First-principles data

* Li2Ag4O3 in P-3m1: PBE electronic density of states near the Fermi level (within about 0.2 eV) 0.462 states/eV per atom
* TiN (titanium(III) nitride), lattice parameters set to InN values: WC electronic density of states near the Fermi level (within about 0.2 eV) 0.643 states/eV per atom, mean Fermi velocity ⟨vF⟩ 5.080 10⁵ m/s, VRH shear modulus G 48.63 GPa, VRH Young's modulus 109.8 GPa, C11 63.60 GPa, C12 42.14 GPa; vs expt.: unstrained TiN (NaCl type, Fm-3m): Young's modulus = 390 GPa; unstrained TiN (cubic, Fm-3m): shear modulus = 192 GPa
* In2BSb3 in Imm2, +2.4% uniaxial strain along [001]: PBE+D3(BJ) electronic density of states near the Fermi level (within about 0.2 eV) 0.089 states/eV per atom, energy relative to the unstrained structure 3.035 meV/atom, uniaxial normal stress (compression negative) 1.386 GPa
* Pt (platinum): PW91 electronic density of states near the Fermi level (within about 0.2 eV) 1.915 states/eV per atom, mean Fermi velocity ⟨vF⟩ 4.012 10⁵ m/s
* AuCu3In2 in P-6m2, #187: PBEsol electronic density of states near the Fermi level (within about 0.2 eV) 0.212 states/eV per atom
* TiMo in Cmmm, +3% uniaxial strain along [001], other dimensions held: LDA electronic density of states near the Fermi level (within about 0.2 eV) 1.218 states/eV per atom, mean Fermi velocity ⟨vF⟩ 4.452 10⁵ m/s, energy relative to the unstrained structure 10.56 meV/atom, uniaxial normal stress (compression negative) 7.747 GPa
* antiperovskite Cr3GaN in Pm-3m, #221, (001) plane strained biaxially by +1%: LDA electronic density of states near the Fermi level (within about 0.2 eV) 1.004 states/eV per atom
* Hf2Ge in I4/mcm, -1% biaxial strain in the (001) plane: RPBE electronic density of states near the Fermi level (within about 0.2 eV) 0.383 states/eV per atom
* ThHg2 in P63/mmc, #194, (10-10) plane strained biaxially by -2.4%: optB88-vdW electronic density of states near the Fermi level (within about 0.2 eV) 0.546 states/eV per atom
* Cu2In3Sn in Amm2, #38, under an applied pressure of 4.5 GPa: PBEsol electronic density of states near the Fermi level (within about 0.2 eV) 0.361 states/eV per atom
* PbFe2HfO6 in R32: revTPSS electronic density of states near the Fermi level (within about 0.2 eV) 0.461 states/eV per atom, near-EF spin polarization -71.96 %, maximum local spin moment 2.670 Bohr magnetons
* MnFe in P4/mmm, #123: LDA (remark: doubtful) electronic density of states near the Fermi level (within about 0.2 eV) 1.433 states/eV per atom, mean Fermi velocity ⟨vF⟩ 3.330 10⁵ m/s